According to r2SCAN meta-GGA, C on Ga's site with added H near the interface of Si3N4 on the polar faces of GaN (0.5 Å into the GaN from interface 1, the Ga face, (0001), of GaN against Si3N4) (remark: one site in one model; not checked against measurements) has a H passivation (binding) energy vs. interstitial H at 4.9 Å depth in GaN, E_F − E_VBM = 0 in GaN, positive if bound of 1.31 eV and an E_bind(H) w.r.t. H_i 4.9 Å into GaN, positive if bound, E_F = E_midgap of GaN of 1.31 eV.